Calculated properties

- bixbyite In2O3 (Ia-3, #206), defect pair of a gallium atom occupying an indium lattice site and a molybdenum atom occupying an indium lattice site, charge +2, spin 1/2, on the In site with 6 O at a mean 2.19 Å and the In site with 6 O at a mean 2.19 Å, about C1 symmetry, nucleus: In with 6 O at 2.11 to 2.30 Å, 3.37 Å from the atom with the most spin: DFT-HSE06 (remark: the isotropic part lacks core polarization) Fermi contact hyperfine parameter a of ¹¹⁵In 199 MHz, b(¹¹⁵In) (A∥ = a + 2b) 4.76 MHz